Simulation summary

formula & space group & method & direct optical absorption onset E$_{onset}$ at 1 μm⁻¹ [eV] & calculated onset energy in excess of the band gap E$_{g}$ [eV] & direct optical absorption onset E$_{onset}$ at 10 μm⁻¹ [eV] & α$_{dir}$(589 nm) [per μm] & ideal PCE at 0.5 μm absorber thickness (direct transitions only) [%] \\
\hline
Rb$_{2}$HfSi$_{2}$O$_{7}$ & P2$_{1}$/m & r²SCAN shifted to the HSE06 gap & 7.10 & 0.59 & 7.53 & 0.00 & 0.0 \\